Within a constant relaxation time in r2SCAN with spin-orbit coupling, K3Cu3W2S7 (P21) (temperature: 300) is found to have an undoped Seebeck coefficient at 300 K of -58 μV/K.